Computed values

hexagonal gallium nitride, boron-phosphorus pair (B_Ga–P_N), charge 0
functional: DFT (r2SCAN)
mean Bader charge on 2 Ga atoms at 3.8 Å from the defect centre: 1.60 e

amorphous InGaZnO4 with 6.9 OH per nm², surface Ga atom (bonded to 4 O, and to O of the adsorbate; 2.7 Å below the adsorbate-free surface's top heavy atom) beside the adsorbed product of the step O-MoO2Cl* + H2O → O-MoO2(OH)* + HCl (earlier: MoO2Cl2 binds at O-H and loses Cl as HCl), coverage 0.86 per nm²
functional: r2SCAN on r2SCAN+rVV10 geometries
remark: one small patch, and a learned potential made the glass; the surface is metastable, as it has a lower form; the product may have lower forms
atoms-in-molecules (AIM) charge on Ga in the ground state: 1.95 e
Ga Bader charge (core-hole state, incl. hole charge): 2.34 e

beta-gallium(III) oxide, germanium-oxygen pair (Ge_Ga–Oᵢ), charge -1, on the Ga site with 4 O at 1.84 to 1.87 Å
functional: DFT (r2SCAN)
Ga Bader charge (one atom, 3.9 Å from the defect center): 1.91 e
O Bader charge (one atom, 4.2 Å from the defect center): -1.30 e
O Bader charge (one atom, 4.7 Å from the defect center): -1.30 e
Ga Bader charge (one atom, 4.7 Å from the defect center): 2.00 e

zincblende gallium arsenide [F4̄3m], carbon-vacancy pair (C_As–V_As), charge +2
functional: DFT (r2SCAN)
Ga Bader charge (one atom, 1.6 Å from the defect center): 0.80 e
mean Bader charge on 2 Ga atoms at 2.9 Å from the defect centre: 0.83 e
As Bader charge (one atom, 3.4 Å from the defect center): -0.66 e
mean Bader charge on 2 Ga atoms at 3.6 Å from the defect centre: 0.61 e
Ga Bader charge (one atom, 4.0 Å from the defect center): 0.80 e
mean Bader charge on 2 As atoms at 4.4 Å from the defect centre: -0.66 e

hydroxylated α-Al2O3(0001), with 15.3 bridging OH per nm², Ga atom (bonded to 3 F, and to O of the surface) of intact adsorbed GaF3, coverage 0.73 per nm²
functional: r2SCAN on r2SCAN+rVV10 geometries
atoms-in-molecules (AIM) charge on Ga in the ground state: 2.04 e
Ga Bader charge (core-hole state, incl. hole charge): 2.49 e
ΔN_Bader of the adsorbate (core-hole state minus ground state, overestimates charge transfer): 0.24

CuAu-I ordered InGaAs2 [P-4m2], vacancy of As next to a vacancy of In, In and Ga in alternate (001) planes (the real alloy is mostly random), charge 0, atom: Ga with 3 As at 2.40 to 2.42 Å, 3.1 Å from the defect
functional: DFT (r2SCAN)
QTAIM atomic charge of Ga in the ground state: 0.62 e
shift in the QTAIM atomic charge of Ga from its value in the defect-free crystal: -0.06 e

zincblende gallium phosphide, gallium monovacancy, charge -3, atom: Ga with 4 P at 2.31 to 2.39 Å, 3.8 Å from the defect
functional: DFT (r2SCAN)
QTAIM atomic charge of Ga in the ground state: 0.77 e
shift in the QTAIM atomic charge of Ga from its value in the defect-free crystal: -0.03 e